First-principles data

rev-vdW-DF2 predicts that Ge₃Si₅ (#115) (+3.6% biaxial strain in the (110) plane) has an energy relative to the unstrained cell of 23.82 meV/atom and a mean in-plane stress, positive in tension of 4.703 GPa.